DFT results

r2SCAN meta-GGA predicts that Ba6Au2Al [Immm] has an E_f of -0.4 eV atom⁻¹.

r2SCAN+U predicts that triclinic MgFe4P12O36 [P1, No. 1] has an E_f of -2.3 eV atom⁻¹.

r2SCAN meta-GGA gives Y2Ir2Si2C [C2/m] an E_f of -0.9 eV atom⁻¹.

r2SCAN meta-GGA predicts that La4Fe2Sn5 [P-1] has an E_f of -0.6 eV atom⁻¹.

r2SCAN meta-GGA gives orthorhombic Y2(CN2)NBr [Cmmm, No. 65] an E_f of -1.5 eV atom⁻¹.

r2SCAN meta-GGA predicts that K2Be(SeO4)2·2H2O [P21/c] has an E_f of -1.4 eV atom⁻¹.

r2SCAN meta-GGA gives monoclinic CaLa4Ir [P21/m, No. 11] an E_f of -0.3 eV atom⁻¹.

r2SCAN meta-GGA predicts that cubic YMgCuGa [F-43m, No. 216] has an E_f of -0.4 eV atom⁻¹.

r2SCAN meta-GGA predicts that Pb3Y2Sn3S12 [Pmc21] has an E_f of -1.0 eV atom⁻¹.

r2SCAN meta-GGA gives Ti2Ni3Si [P63/mmc] an E_f of -0.6 eV atom⁻¹.

r2SCAN+rVV10 gives C20H18N2O6 [P-1] an E_f of -0.3 eV atom⁻¹.

r2SCAN meta-GGA gives cubic Mg3Ni6Ga2 [Im-3m, No. 229] an E_f of -0.3 eV atom⁻¹.

r2SCAN meta-GGA gives orthorhombic Ti2AuIn [Pmmm, No. 47] an E_f of -0.4 eV atom⁻¹.

r2SCAN+rVV10 gives orthorhombic BaCu2SiSe4 [I222, No. 23] an E_f of -0.9 eV atom⁻¹.

r2SCAN meta-GGA gives orthorhombic ScTi4N6 [Cmcm, No. 63] an E_f of -1.8 eV atom⁻¹.

r2SCAN+rVV10 gives trigonal K3Mg2CdCl9 [P-3m1, No. 164] an E_f of -2.1 eV atom⁻¹.

r2SCAN meta-GGA predicts that tetragonal ThNiAs [I41md, No. 109] has an E_f of -1.1 eV atom⁻¹.

Experiment gives NH4MgPO4·6H2O (Pmn21) a formation enthalpy of -881 kcal/mol for Mg(NH4)PO4(H2O)6. r2SCAN+rVV10 predicts that struvite (NH4MgPO4·6H2O) has an E_f of -1.3 eV atom⁻¹.

r2SCAN+rVV10 gives tetragonal CeYO2Br2 [P4mm, No. 99] an E_f of -3.2 eV atom⁻¹.

r2SCAN+U predicts that trigonal Co4Ta2O9 [P-3c1, No. 165] has an E_f of -2.2 eV atom⁻¹.

r2SCAN meta-GGA gives orthorhombic La8ZnAl2 [Immm, No. 71] an E_f of -0.2 eV atom⁻¹.

r2SCAN meta-GGA predicts that orthorhombic Cs3Au2Br [Immm, No. 71] has an E_f of -0.9 eV atom⁻¹.

r2SCAN+U predicts that rhombohedral RbCoAsO4 [R-3, No. 148] has an E_f of -1.7 eV atom⁻¹.

r2SCAN meta-GGA predicts that Ca5Pt4Ag [P4/mmm] has an E_f of -0.8 eV atom⁻¹.